Computed values

Compound & Functional & Remark & Dissociation energy (T = 0 K) [eV] \\
\hline
the gas-phase dissociation ReF⁻ → Re + F⁻ & ωB97M-V//ωB97X-D3(BJ) & not checked against measurements; includes a large, rough spin-orbit shift & 2.30 \\
unimolecular decomposition CrOCl⁻ → O⁻ + CrCl in vacuum & ωB97M-V//ωB97X-D3(BJ) & not checked against measurements; unsure, as CCSD(T) disagrees & 5.12 \\
gas-phase fragmentation of the SrI anion to I⁻ and neutral Sr & ωB97M-V//ωB97X-D3(BJ) & not checked against measurements & 1.09 \\
the gas-phase dissociation ZrCpBr2⁺ → ZrCpBr + Br⁺ & ωB97M-V//ωB97X-D3(BJ) & not checked against measurements & 9.24 \\